formula, symmetry, system, method, remark, result
GaPdZr2, P4/mmm, "Al_Ga, 12.5% Al", DFT-HSE06, -, density of states within about 0.4 eV of the Fermi energy 0.616 states/eV per atom
HfSc4Y, Amm2, "Ta_Y, 1 in 6", DFT-PBEsol, -, density of states within about 0.4 eV of the Fermi energy 1.451 states/eV per atom
CoMg15, P-6m2, "Zn_Mg (site 5 of 5), 1 in 45", DFT-PBEsol, doubtful, density of states within about 0.4 eV of the Fermi energy 0.519 states/eV per atom; net spin magnetization integrated over the cell 2.314 μ_B
NbCr6Sn5Ge, P-6m2, -, DFT-PBEsol, -, density of states within about 0.4 eV of the Fermi energy 1.185 states/eV per atom
Co7Fe3, P-6m2, "Ru_Fe (site 1 of 2), 11.1% Ru", r²SCAN+rVV10, -, density of states within about 0.4 eV of the Fermi energy 0.885 states/eV per atom; spin polarization around the Fermi energy -65.26 %; net spin magnetization integrated over the cell 60.21 μ_B; maximum spin magnetic moment on a single atom 2.849 μ_B
RuRhCrFeP4, Pm, -, DFT-PBEsol, -, density of states within about 0.4 eV of the Fermi energy 0.619 states/eV per atom; spin polarization around the Fermi energy -20.80 %; G_VRH 108.1 GPa; VRH Young's modulus 278.2 GPa; max. Γ phonon freq. (computed cell) 457.7 1/cm; maximum spin magnetic moment on a single atom 0.611 μ_B
In3PtBa, P4/nmm, "In_i×, 30-atom cell", DFT-HSE06, -, density of states within about 0.4 eV of the Fermi energy 0.399 states/eV per atom
AgEuP, P6_3/mmc, "N_i×, 24-atom cell", DFT-r2SCAN, doubtful, density of states within about 0.4 eV of the Fermi energy 1.838 states/eV per atom
AlAgAu4Mg2, R-3m, "Mg_Al×, 32-atom cell", r²SCAN+SOC, -, density of states within about 0.4 eV of the Fermi energy 0.247 states/eV per atom
ZnSc3O, P6_3/m, -, DFT (LDA), -, density of states within about 0.4 eV of the Fermi energy 0.857 states/eV per atom
TaWSSe3, P-3m1, "neutral Cu interstitial, 36-atom cell", optB88-vdW, -, density of states within about 0.4 eV of the Fermi energy 0.408 states/eV per atom
TaZrHf2Se8, Pm, -, HSE06+D3(BJ), -, density of states within about 0.4 eV of the Fermi energy 0.200 states/eV per atom
SrCa3Zn8, P3m1, "neutral Sr-on-Ca antisite (next to 3 Ca, 1 Sr and 12 Zn), 36-atom cell", DFT-r2SCAN, -, density of states within about 0.4 eV of the Fermi energy 0.438 states/eV per atom
Zr2N2Te, P6_3/mmc, "Cl_Te, 1 in 6", HSEsol, -, density of states within about 0.4 eV of the Fermi energy 0.083 states/eV per atom
GaPd2Sr, R-3m, "V_Ga× (site 1 of 2), 48-atom cell", DFT-PBEsol, -, density of states within about 0.4 eV of the Fermi energy 0.399 states/eV per atom
TaNi2Al2Ge, I4/mmm, -, DFT-r2SCAN, -, density of states within about 0.4 eV of the Fermi energy 0.297 states/eV per atom